DFT results

Formula & Symmetry & System & Method & Remark & Result & experiment \\
\hline
HfTaNb & I4mm & (100)-oriented surface, 6.7 Å film & r²SCAN+SOC & doubtful: it includes the strain energy of another functional's geometry & E_surf 2.27 J/m^2 & - \\
HgSn3SbAs & P21/m & - & PBEsol & - & softest optical mode frequency at q = 0 (negative if unstable) 18.17 cm⁻¹ & - \\
LaAuSi & P63/mmc & neutral Si vacancy defect, 24-atom cell & HSE06 & - & electronic DOS in a window of about ±0.4 eV centered on the Fermi energy 0.471 states/eV per atom & - \\
Sc6AsS5 & C2/m & substitutional Ti impurity at the Sc site (site 2 of 2), 16.7% Ti & HSE06 & - & electronic DOS in a window of about ±0.4 eV centered on the Fermi energy 0.194 states/eV per atom & - \\
In3Ga2PSb4 & Imm2 & - & PBEsol & - & volume per atom 30.2 Å³/atom & - \\
Mg2Cd3S4Se & R3m & - & HSE06 & - & calculated bandgap energy 2.12 eV & - \\
NbNiGe & Pnma & (100) surface, 9.4 Å film & vdW-DF3-opt1 & doubtful: it includes the strain energy of another functional's geometry & E_surf 2.89 J/m^2 & - \\
Ba2MnO4 & I4/mmm & (001)-oriented surface, 13.1 Å film & HSE03 & not the ground state & net spin moment 0.43 Bohr magnetons per atom & - \\
Ga3Al2Sb5 & C2 & (100) surface, 14.5 Å film & HSE06 & - & calculated minimum direct band gap 0.864 eV & Al0.4Ga0.6Sb (alloy, F-43m): band gap = 1.16 eV (300 K, cast ingot, p-type 8.6e17 to 2.8e18 cm-3, optical) \\
tetragonal YC2 & I4/mmm & (001) surface, 15.4 Å film & PBEsol & - & electronic DOS in a window of about ±0.2 eV centered on the Fermi energy 0.303 states/eV per atom & - \\
Sr2Pt4Ga3Sn & P-4m2 & substitutional Cd impurity at the Sn site, 1 in 4 & HSEsol & - & electronic DOS in a window of about ±0.4 eV centered on the Fermi energy 0.407 states/eV per atom & - \\
MnAu2Al & P63/mmc & - & HSE06 & - & electronic DOS in a window of about ±0.4 eV centered on the Fermi energy 0.201 states/eV per atom; spin polarisation of the electronic states near the Fermi level 10.67 %; largest local spin magnetic moment μ_spin 4.571 Bohr magnetons & - \\
Ag3Zn3Al & P63/m & - & HSE06 & doubtful: it includes the strain energy of another functional's geometry & formation enthalpy -0.06 eV atom⁻¹ & - \\
RhNi4CuAl6 & Amm2 & - & r²SCAN & - & electronic DOS in a window of about ±0.4 eV centered on the Fermi energy 0.376 states/eV per atom & - \\
K2TlVSe4 & I-42m & (100)-oriented surface, 7.8 Å film & HSE12 & doubtful: it includes the strain energy of another functional's geometry & E_surf 0.16 J/m^2 & - \\
Ba4SiCl4 & C2/m & (110)-oriented surface, 13.2 Å film & PBEsol & - & electron affinity 2.16 eV & - \\